1. orthorhombic MnCu4Au (space group Pmmm): DFT-r2SCAN DOS at EF 0.33 per eV per atom
2. hexagonal ScTiZn6 (space group P-6m2): DFT-r2SCAN DOS at EF 0.37 per eV per atom
3. tetragonal Sr5Au3 (space group I4/mcm): DFT-r2SCAN DOS at EF 0.56 per eV per atom
4. TiRhIrZn (space group F-43m): DFT-r2SCAN DOS at EF 0.092 per eV per atom
5. tetragonal WMo (space group P4/nmm): DFT-r2SCAN DOS at EF 0.49 per eV per atom
6. trigonal Ni4Cu3Ga2 (space group P-3m1): DFT-r2SCAN DOS at EF 0.29 per eV per atom
7. Li3Sn2 (space group P21/m): DFT-r2SCAN DOS at EF 0.17 per eV per atom
8. trigonal Li3PuSb2 (space group P-3m1): DFT-r2SCAN DOS at EF 0.078 per eV per atom